Simulation summary

Within derived from r2SCAN and from the RPA on formation and cohesion (on PBEsol's orbitals), delta′-niobium nitride (P63/mmc) is found to have a ΔE_f(RPA) − ΔE_f(DFT) of 0.12 eV atom⁻¹.